The reaction [C4H9S]* + Ru(tmm)(CO)3 → [C4H9S]Ru(tmm)(CO)2* + CO (Ru(tmm)(CO)3 = tricarbonyl(trimethylenemethane)ruthenium) at a full inhibitor layer of butanethiol (bound by BuSH + F* → C4H9S* + HF; 4.2 per nm²) on a-HfO2 with 6.7 F/nm² (in-plane cell area 1.19 nm²) was studied in ωB97M-V//r2SCAN+rVV10 (remark: not checked against measurements; an unconfirmed saddle; one patch of a glass that a learned potential made; the slab has a lower form), where its ETS relative to the separated reactants equals 1.37 eV and its reaction barrier from the adsorbed state equals 2.13 eV.